First-principles data

| crystal | space group | case | functional | remark | result | lab value |
|---|---|---|---|---|---|---|
| NbRu11 | R32 | - | r2SCAN+rVV10 | - | near-Fermi-level density of states (DOS, window half-width ≈ 0.4 eV) 0.907 states/eV per atom | - |
| B2 MnZn | Pm-3m | -3.6% biaxial strain in the (001) plane, other dimensions held | DFT (PBE) | - | near-Fermi-level density of states (DOS, window half-width ≈ 0.4 eV) 0.633 states/eV per atom; highest spin magnetic moment among all atomic sites 3.185 μ_B; average in-plane stress (σ$_{xx}$ + σ$_{yy}$)/2 (tensile > 0) -8.559 GPa | unstrained Mn0.50Zn0.50 (alloy, β1, CsCl type, Pm-3m): ordered moment 3.4 μB (for Mn, canted, total Mn moment, neutron diffraction) |
| Ta$_{8}$C$_{5}$ | R-3m | +3% uniaxial strain along [0001] | DFT (PBE) | - | near-Fermi-level density of states (DOS, window half-width ≈ 0.4 eV) 0.438 states/eV per atom; energy difference ΔE with respect to the unstrained lattice 11.55 meV per atom; tension-positive uniaxial stress 9.318 GPa | - |
| CaNi$_{2}$Se$_{4}$ | Fd-3m | on the lattice of CaMn2Se4 | DFT (PBE) | - | near-Fermi-level density of states (DOS, window half-width ≈ 0.4 eV) 0.729 states/eV per atom; spin polarization near E$_{F}$ 39.05 %; highest spin magnetic moment among all atomic sites 0.634 μ_B | - |
| NiPtCd$_{2}$Al$_{8}$ | P2/m | - | DFT (r2SCAN) | - | near-Fermi-level density of states (DOS, window half-width ≈ 0.4 eV) 0.291 states/eV per atom | - |
| PdNi$_{3}$GeSi | Pmma | at 6 GPa | DFT (r2SCAN) | - | near-Fermi-level density of states (DOS, window half-width ≈ 0.4 eV) 0.515 states/eV per atom | - |
| Mo3SnS8 | P-6m2 | +1% biaxial strain in the (0001) plane, other dimensions held | rev-vdW-DF2 | - | near-Fermi-level density of states (DOS, window half-width ≈ 0.4 eV) 0.085 states/eV per atom; energy difference ΔE with respect to the unstrained lattice 2.494 meV per atom; average in-plane stress (σ$_{xx}$ + σ$_{yy}$)/2 (tensile > 0) 2.385 GPa | - |
| Zr2CN | P4/mmm | P4/mmm order with 67% unlike pairs | DFT (PBEsol) | - | near-Fermi-level density of states (DOS, window half-width ≈ 0.4 eV) 0.253 states/eV per atom | - |
| CuO | - | 2D form | DFT (PBE) | - | near-Fermi-level density of states (DOS, window half-width ≈ 0.4 eV) 0.476 states/eV per atom | - |
| TiTaNbCo$_{9}$ | Amm2 | -2% uniaxial strain along [100] | DFT (PBE) | doubtful: the cells may be in different spin or electronic states, so their differences needn't come from the stated change | near-Fermi-level density of states (DOS, window half-width ≈ 0.4 eV) 1.189 states/eV per atom; highest spin magnetic moment among all atomic sites 0.000 μ_B; energy difference ΔE with respect to the unstrained lattice -3.145 meV per atom; tension-positive uniaxial stress -4.255 GPa | - |
| HfNiSi2 | Pmm2 | - | DFT (PBEsol) | - | near-Fermi-level density of states (DOS, window half-width ≈ 0.4 eV) 0.412 states/eV per atom | - |
| SrMn$_{2}$As$_{2}$ | P-3m1 | no spin | DFT-LDA | - | near-Fermi-level density of states (DOS, window half-width ≈ 0.4 eV) 1.122 states/eV per atom | - |
| VCoSi | Pnma | +1% biaxial strain in the (001) plane, other dimensions held | DFT (PBE) | - | near-Fermi-level density of states (DOS, window half-width ≈ 0.4 eV) 0.817 states/eV per atom; energy difference ΔE with respect to the unstrained lattice 3.385 meV per atom; average in-plane stress (σ$_{xx}$ + σ$_{yy}$)/2 (tensile > 0) 4.518 GPa | - |
| WMo$_{3}$Te$_{8}$ | Pm | +1% uniaxial strain along [010] | PBE+D3(BJ) | - | near-Fermi-level density of states (DOS, window half-width ≈ 0.4 eV) 0.347 states/eV per atom; energy difference ΔE with respect to the unstrained lattice 0.728 meV per atom; tension-positive uniaxial stress 1.060 GPa | - |
| Ge$_{2}$Pb$_{9}$C | P3m1 | - | r2SCAN+rVV10 | - | near-Fermi-level density of states (DOS, window half-width ≈ 0.4 eV) 0.323 states/eV per atom | - |
| HfCo6Ge6 | P6/mmm | -0.8% uniaxial strain along [1-100] | DFT (PBEsol) | - | near-Fermi-level density of states (DOS, window half-width ≈ 0.4 eV) 0.744 states/eV per atom | - |
| NaNbOH$_{3}$ | P-1 | at 9 GPa | RPBE | - | near-Fermi-level density of states (DOS, window half-width ≈ 0.4 eV) 0.225 states/eV per atom | - |
| MnCoNi$_{2}$ | Pmmm | - | DFT (PBEsol) | - | near-Fermi-level density of states (DOS, window half-width ≈ 0.4 eV) 1.273 states/eV per atom; highest spin magnetic moment among all atomic sites 2.735 μ_B | - |
| Nb$_{8}$As$_{3}$P$_{5}$ | Cm | +3% biaxial strain in the (001) plane, other dimensions held | DFT (r2SCAN) | doubtful: the average over energy may be far from the value at the Fermi level itself, and can even change the other way | near-Fermi-level density of states (DOS, window half-width ≈ 0.4 eV) 0.275 states/eV per atom | - |
| TaNb$_{5}$N$_{6}$ | P-62m | -1.6% biaxial strain in the (0001) plane | DFT-LDA | - | near-Fermi-level density of states (DOS, window half-width ≈ 0.4 eV) 0.188 states/eV per atom; energy difference ΔE with respect to the unstrained lattice 13.39 meV per atom; average in-plane stress (σ$_{xx}$ + σ$_{yy}$)/2 (tensile > 0) -12.93 GPa | - |
| Ti$_{7}$NiSi$_{8}$ | Pm | -1.2% biaxial strain in the (001) plane | DFT (PBEsol) | - | near-Fermi-level density of states (DOS, window half-width ≈ 0.4 eV) 0.557 states/eV per atom; energy difference ΔE with respect to the unstrained lattice 3.549 meV per atom; average in-plane stress (σ$_{xx}$ + σ$_{yy}$)/2 (tensile > 0) -3.417 GPa | - |
| Mo$_{4}$Se$_{3}$Te$_{5}$ | Pm | - | rev-vdW-DF2 | - | near-Fermi-level density of states (DOS, window half-width ≈ 0.4 eV) 0.337 states/eV per atom | - |
| Hf$_{2}$ZrSnSe$_{8}$ | P2/m | - | PBE+D3(BJ) | - | near-Fermi-level density of states (DOS, window half-width ≈ 0.4 eV) 0.146 states/eV per atom | - |
| LaIr$_{3}$ | R-3m | +1.6% biaxial strain in the (0001) plane, other dimensions held | DFT (PBEsol) | doubtful: the average over energy may be far from the value at the Fermi level itself, and can even change the other way | near-Fermi-level density of states (DOS, window half-width ≈ 0.4 eV) 0.883 states/eV per atom | - |
| Ge$_{6}$SiC$_{5}$ | Cm | - | DFT (r2SCAN) | - | near-Fermi-level density of states (DOS, window half-width ≈ 0.4 eV) 0.186 states/eV per atom | - |
| VW3S7Se | P3m1 | on the lattice of NbW3S7Se | rev-vdW-DF2 | - | near-Fermi-level density of states (DOS, window half-width ≈ 0.4 eV) 0.166 states/eV per atom; spin polarization near E$_{F}$ -23.94 %; highest spin magnetic moment among all atomic sites 0.728 μ_B | - |
| PdAu | P4/nmm | - | DFT (PBE) | doubtful: the average over energy may be far from the value at the Fermi level itself, and can even change the other way | near-Fermi-level density of states (DOS, window half-width ≈ 0.4 eV) 0.776 states/eV per atom | - |
| Co$_{2}$Ni$_{3}$Si$_{10}$ | I4/mmm | -1.5% biaxial strain in the (001) plane | optB88-vdW | - | near-Fermi-level density of states (DOS, window half-width ≈ 0.4 eV) 0.213 states/eV per atom | - |
| Hf$_{4}$AlN$_{3}$ | P6$_{3}$/mmc | - | DFT-LDA | - | near-Fermi-level density of states (DOS, window half-width ≈ 0.4 eV) 0.241 states/eV per atom | - |
| ZrNb7N8 | Pmmm | - | BLYP | - | near-Fermi-level density of states (DOS, window half-width ≈ 0.4 eV) 0.471 states/eV per atom | - |
| Ta$_{4}$W$_{4}$SiCN$_{4}$ | C222 | on the lattice of Ta4Nb4SiCN4 | DFT (PBEsol) | - | near-Fermi-level density of states (DOS, window half-width ≈ 0.4 eV) 0.487 states/eV per atom | - |
| Ti3WCo8 | R3m | - | revPBE | - | near-Fermi-level density of states (DOS, window half-width ≈ 0.4 eV) 1.460 states/eV per atom | - |